First-principles data

Ta2WGe6 in C222, No. 21 by r2SCAN meta-GGA -> volume 15.7 Å³ per atom
Nb2GaAl3 in R-3m, on the lattice of Hf2GaAl3 by HSE06 hybrid DFT (remark: without LO-TO splitting) -> highest zone-center phonon 474 cm⁻¹
K2NaH2F in Cm by DFT (PBEsol) -> hole mass (harmonic mean over directions) 3.695 m_e, shear modulus (Hill average) 14.41 GPa, Young's modulus (Hill average) 35.17 GPa, highest zone-centre vibration of the computed cell 878.9 cm⁻¹, energy of mixing from K3H2F and Na3H2F in the P-3m1 structure 30.93 meV/atom, Poisson's ratio (Hill average) 0.220
TaIr7 in Fm-3m, No. 225 by DFT (PBEsol) -> volume 14.4 Å³ per atom